| Compound | System | Method | Remark | Result |
|---|---|---|---|---|
| CH2OH adsorbed on ethylbenzene-precovered Mo(321) (1.2 PhEt/nm²) | 1.67 nm² cell, PhEt: ethylbenzene | rev-vdW-DF2 | - | q_ads (Bader) -0.49 e; work function change upon adsorption, ΔΦ -0.06 eV; highest-frequency harmonic mode of the adsorbate 3150 cm^-1 |
| CO2 on the Al/Co-terminated (110) surface of CoAl at an initial CO coverage of 6.6 nm⁻² | slab area 0.91 × 10⁻¹⁴ cm² per cell | rev-vdW-DF2 | the layer rearranges into a higher form than its reference, and a lower one may exist | q_ads (Bader) -1.48 e; work function change upon adsorption, ΔΦ 0.29 eV; highest-frequency harmonic mode of the adsorbate 1247 cm^-1 |
| AlCl3 adsorbed on Al-terminated θ-CuAl2(001) precovered with 2.2 Me-amd per nm² | 1.83 nm² cell, Me-amd: N,N'-dimethylacetamidinate | rev-vdW-DF2 | the layer has a lower arrangement that the search missed | q_ads (Bader) -1.21 e; work function change upon adsorption, ΔΦ 0.84 eV; highest-frequency harmonic mode of the adsorbate 430 cm^-1 |
| Si3H8 on Co/Si-terminated CoSi(100) at an EtCp precoverage of 1.9 per nm² | slab area 1.56 × 10⁻¹⁴ cm² per cell | rev-vdW-DF2 | it may split as it lands | q_ads (Bader) -0.11 e; work function change upon adsorption, ΔΦ 0.14 eV; highest-frequency harmonic mode of the adsorbate 2183 cm^-1 |
| Ru(dmbd)(CO)3 adsorbed on Al-terminated RuAl(100) precovered with 16.1 H per nm² | 1.61 nm² cell, dmbd: 2,3-dimethylbutadiene | rev-vdW-DF2 | - | q_ads (Bader) -1.54 e; work function change upon adsorption, ΔΦ -1.01 eV; highest-frequency harmonic mode of the adsorbate 3147 cm^-1 |
| COOH adsorbed on Rh(111) precovered with 9.9 F per nm² | 1.01 nm² cell | rev-vdW-DF2 | - | q_ads (Bader) 0.05 e; work function change upon adsorption, ΔΦ -0.11 eV; highest-frequency harmonic mode of the adsorbate 2491 cm^-1 |
| CHCC adsorbed on the Al/Cu-terminated (001) surface of η2-CuAl, indexed with b < c < a | - | rev-vdW-DF2 | - | q_ads (Bader) -2.04 e; adsorption-induced work function change at a coverage of one adsorbate per 1.23 nm² 0.25 eV; highest-frequency harmonic mode of the adsorbate 3049 cm^-1 |
| SiH3SiH2SiH2 adsorbate on delta-Ni2Si(100) indexed with b < a < c, Ni termination, precovered with CH2CHCH2 at 2.9 nm⁻² | slab area 1.05 × 10⁻¹⁴ cm² per cell | rev-vdW-DF2 | the layer rearranges into a higher form than its reference, and a lower one may exist; an adsorbate has partly split | q_ads (Bader) 0.14 e; work function change upon adsorption, ΔΦ 0.06 eV; highest-frequency harmonic mode of the adsorbate 2135 cm^-1 |
| AlH(dmap) adsorbed on Al-terminated NiAl(100) | dmap: 1-dimethylamino-2-propoxide | rev-vdW-DF2 | - | q_ads (Bader) -0.75 e; adsorption-induced work function change at a coverage of one adsorbate per 1.0 nm² -1.76 eV; highest-frequency harmonic mode of the adsorbate 3035 cm^-1 |
| SiMe3(NMe2) adsorbed on hydroxylated monoclinic ZrO2(001), with 7.5 bridging OH per nm² | molecularly adsorbed at 0.93 per nm² | r2SCAN+rVV10 | - | adsorbate net charge from Bader analysis 0.08 e; E_vac(after adsorption) − E_vac(before adsorption) -0.70 eV |
| NH2NH adsorbed on the Ir(211) surface with 1.6 preadsorbed Cp ligands per nm² | slab area 1.82 × 10⁻¹⁴ cm² per cell | rev-vdW-DF2 | - | q_ads (Bader) -0.16 e; work function change upon adsorption, ΔΦ -0.29 eV; highest-frequency harmonic mode of the adsorbate 3368 cm^-1 |
| SiH4 adsorbed on Si-terminated tetragonal WSi2(112) precovered with 7.2 Si per nm² | 1.24 nm² cell | rev-vdW-DF2 | - | q_ads (Bader) -0.03 e; work function change upon adsorption, ΔΦ -0.03 eV; highest-frequency harmonic mode of the adsorbate 2174 cm^-1 |
| SiH2Cl adsorbed on Si-terminated IrSi(011) (axes b < a < c) precovered with 4.4 PF3 per nm² | slab area 1.57 × 10⁻¹⁴ cm² per cell | rev-vdW-DF2 | - | q_ads (Bader) 0.31 e; work function change upon adsorption, ΔΦ -0.07 eV; highest-frequency harmonic mode of the adsorbate 2233 cm^-1 |
| Ni(dmap)2 adsorbed on Ni/Si-terminated NiSi(111) precovered with 2.6 N(CH3)2 per nm² | 1.54 nm² cell, dmap: 1-dimethylamino-2-propoxide | rev-vdW-DF2 | the layer rearranges into a higher form than its reference, and a lower one may exist | q_ads (Bader) -1.64 e; work function change upon adsorption, ΔΦ -0.66 eV; highest-frequency harmonic mode of the adsorbate 3087 cm^-1 |
| CO adsorbed on zb-ZnS(110) with one H2S per top-layer Zn, 1/3 dissociated into SH and H | molecularly adsorbed at 0.82 per nm² | r2SCAN+rVV10 | the surface is metastable, as it has a lower form | adsorbate net charge from Bader analysis -0.01 e; E_vac(after adsorption) − E_vac(before adsorption) -0.01 eV |
| SiHMe3 adsorbed on bare rutile TiO2(110) | molecularly adsorbed at 0.87 per nm² | r2SCAN+rVV10 | at best metastable, as a reacted form is lower in r2SCAN+rVV10 | adsorbate net charge from Bader analysis 0.08 e; E_vac(after adsorption) − E_vac(before adsorption) -0.74 eV |
| SiClOCH3 adsorbed on Si-terminated HfSi(210) (axes b < c < a) | - | rev-vdW-DF2 | - | q_ads (Bader) -0.66 e; adsorption-induced work function change at a coverage of one adsorbate per 1.07 nm² -0.41 eV; highest-frequency harmonic mode of the adsorbate 3036 cm^-1 |
| SiH2CH3 on Si-terminated tetragonal MoSi2(112) in the presence of preadsorbed chlorine (8.1 × 10¹⁴ atoms/cm²) | slab area 1.24 × 10⁻¹⁴ cm² per cell | rev-vdW-DF2 | the surface itself rearranges; the layer rearranges into a higher form than its reference, and a lower one may exist; an adsorbed state may be short-lived; the layer has a lower arrangement that the search missed; may include a further rebuilding of the surface | q_ads (Bader) 0.21 e; work function change upon adsorption, ΔΦ -0.33 eV; highest-frequency harmonic mode of the adsorbate 3056 cm^-1 |
| SiH2I adsorbate on the Si termination of NiSi2(111) with an existing CO adlayer (7.8 CO nm⁻²) | slab area 1.15 × 10⁻¹⁴ cm² per cell | rev-vdW-DF2 | the layer has a lower arrangement that the search missed; the layer is metastable | q_ads (Bader) 0.08 e; work function change upon adsorption, ΔΦ 0.03 eV; highest-frequency harmonic mode of the adsorbate 2175 cm^-1 |
| adsorbed HCOOH on bare Ti(0001) | molecularly adsorbed at 0.84 per nm² | r2SCAN+rVV10 | the slab's magnetism is unchecked; the slab's magnetism is probably much exaggerated; at best metastable, as a reacted form is lower in r2SCAN+rVV10; some Bader basins are ill defined | adsorbate net charge from Bader analysis -1.39 e |
| Si(OEt)4 adsorbed on a free monolayer of MoS2, with one top S in 16 missing | coverage 0.72 per nm², intact | r2SCAN+rVV10 | - | adsorbate net charge from Bader analysis -0.02 e; E_vac(after adsorption) − E_vac(before adsorption) -0.21 eV |
| acetic acid adsorbed on bare diamond(100), with symmetric dimers (2×1) | molecularly adsorbed at 0.99 per nm² | r2SCAN+rVV10 | a lower magnetic state wasn't used; at best metastable, as a reacted form is lower in r2SCAN+rVV10 | adsorbate net charge from Bader analysis -0.44 e; E_vac(after adsorption) − E_vac(before adsorption) 0.02 eV |
| SiH3 on the Si-terminated (10-12) surface of NbSi2 precovered with 5.2 I/nm² | slab area 1.53 × 10⁻¹⁴ cm² per cell | rev-vdW-DF2 | the layer rearranges into a higher form than its reference, and a lower one may exist; an adsorbed state may be short-lived | q_ads (Bader) -0.14 e; work function change upon adsorption, ΔΦ 0.13 eV; highest-frequency harmonic mode of the adsorbate 2182 cm^-1 |
| COOH on the (0001) surface of ruthenium precovered with 5.9 chlorine atoms per nm² | slab area 1.02 × 10⁻¹⁴ cm² per cell | rev-vdW-DF2 | - | q_ads (Bader) -0.34 e; work function change upon adsorption, ΔΦ 0.27 eV; highest-frequency harmonic mode of the adsorbate 3548 cm^-1 |